{"formula": "AlMnSi", "sg": "#107", "xc": "r2SCAN", "remark": "without LO-TO splitting", "highest Γ-point phonon frequency [cm^-1]": 512}
{"formula": "IrCo3", "sg": "#25", "xc": "PBEsol", "electronic mean free path λ at room temperature weighted by contribution to the current [nm]": 5.0, "transport spin polarization P (majority minus minority) [%]": 12}
{"formula": "InAgP2Se6", "sg": "#163", "xc": "r2SCAN+rVV10 and r2SCAN", "Frohlich constant for electrons": 0.611, "e⁻ polaron binding energy [meV]": 11, "polaron mass for electrons [m0]": 0.23, "hole Fröhlich parameter α_h": 1.66, "E_b (hole polaron) [meV]": 30, "m_pol (holes) [m0]": 1.9}
{"formula": "Ta4N5", "sg": "#87", "case": "4f7/2 core orbital of tantalum", "xc": "HSE06", "binding energy with respect to E_F [eV]": 23.99}